Computed values

1. TiCu3 (Pmmn), -0.5% uniaxial strain along [100]: DFT-r2SCAN lowest optical phonon at the zone centre (negative if imaginary) 116.8 cm⁻¹